BaLa2Co (P-3m1), (10-10) surface, 10.5 Å film by r²SCAN+rVV10 → N(E) within ~0.2 eV of E_F 1.118 states/eV per atom
TaNbW2S8 (P3m1, No. 156), neutral V_W defect (site 2 of 2), 36-atom cell by r²SCAN → N(E) within ~0.4 eV of E_F 0.373 states/eV per atom
In2MnZr2S6 (C2/m, No. 12), (010) surface, 5.4 Å film by PBEsol (remark: not the ground state) → theoretical bandgap 0.00 eV
AgBC4P4 (P-43m) by PET-MAD-S 1.6 (machine-learned potential) → V/N 28.2 Å3/atom